DFT results

corundum (Al$_{2}$O$_{3}$), Fe interstitial defect, charge +3, spin 1/2, about Ci symmetry, nucleus: Fe with 6 O at 1.88 to 1.89 Å and 2 Al at 2.27 Å, part of the defect and with the most spin
functional: HSE06
remark: transition-metal guests' couplings missed their lab check; the orbital term is left out, and may be large
principal component of the ⁵⁷Fe hyperfine tensor (smallest in absolute value): -17.0 MHz
principal value of A(⁵⁷Fe) with the middle absolute value: 18.1 MHz
largest-magnitude principal value of the ⁵⁷Fe hyperfine tensor: -43.8 MHz
core-electron contribution to the iron-57 contact hyperfine constant: -32.3 MHz

monoclinic HfO2 (P21/c), Fe on Hf's site, charge 0, spin 2, about C1 symmetry, nucleus: Fe with 6 O at 1.82 to 2.26 Å, part of the defect and with the most spin
functional: HSE06
remark: transition-metal guests' couplings missed their lab check; the ground state is unsure; the orbital term is left out, and may be large
principal component of the ⁵⁷Fe hyperfine tensor (smallest in absolute value): -11.1 MHz
principal value of A(⁵⁷Fe) with the middle absolute value: -18.6 MHz
largest-magnitude principal value of the ⁵⁷Fe hyperfine tensor: -19.9 MHz
core-electron contribution to the iron-57 contact hyperfine constant: -32.6 MHz